[optB86b-vdW] antiparallel (AP) bilayer HfS2 at 50% of the sliding displacement from AbC/AcB to AbC/BaC, sites lettered from the bottom, anions in capitals (remark: not checked against measurements; sensitive to the choice of valence shells): relative stacking energy (AbC AcB set to zero) = 11.67 meV per unit cell, vdW gap d_vdW (atomic plane to atomic plane) = 3.112 angstrom
[optB86b-vdW] antiparallel bilayer of SnS2 on HfS2 in AbC CbA stacking, sites lettered from the bottom, anions in capitals, strained to a common lattice (remark: not checked against measurements; sensitive to the choice of valence shells): relative stacking energy (AbC AcB set to zero) = 73.06 meV per unit cell, vdW gap d_vdW (atomic plane to atomic plane) = 3.566 angstrom
[rev-vdW-DF2] antiparallel (AP) bilayer ZrSe2 at 50% of the sliding displacement from AbC/AcB to AbC/BaC, at -2% biaxial strain, sites lettered from the bottom, anions in capitals (remark: not checked against measurements; rough, as the gap is nearly or fully closed; sensitive to the choice of valence shells): relative stacking energy (AbC AcB set to zero) = 12.68 meV per unit cell, vdW gap d_vdW (atomic plane to atomic plane) = 3.138 angstrom
[HSE06-D3(BJ) on r²SCAN+rVV10 geometries] an antiparallel bilayer of PtSe2 in AbC CbA stacking, at -2% biaxial strain, sites lettered from the bottom, anions in capitals (remark: not checked against measurements; sensitive to the layer spacing, which this method didn't relax): relative stacking energy (AbC AcB set to zero) = 186.85 meV per unit cell
[r²SCAN+rVV10] antiparallel bilayer of PtS2 with its upper layer shifted 5/12 of the cell's long diagonal from AbC CbA stacking, at +2% biaxial strain, sites lettered from the bottom, anions in capitals, AbC AcB is at 1/3 (remark: not checked against measurements): relative stacking energy (AbC AcB set to zero) = 14.47 meV per unit cell, vdW gap d_vdW (atomic plane to atomic plane) = 2.937 angstrom, dipole potential step (upper vacuum relative to lower vacuum) = 65.3 mV